Compound, System, Functional, Remark, Cu-I distance in the transition state (breaking bond) [Å], Net Bader charge on the adsorbate in the transition state [e], Zero-point correction to the forward barrier [eV]
the reaction CuI* → Cu* + I* on Al-terminated θ-CuAl2(001) precovered with 6.2 C2H5 per nm², 1.46 nm² cell, rev-vdW-DF2, "the layer has a lower arrangement that the search missed; the barrier may be too high, as the path starts above the reactants' lowest state; the saddle has no imaginary mode on a rigid slab; the surface itself rearranges", 3.11, -1.56, 0.00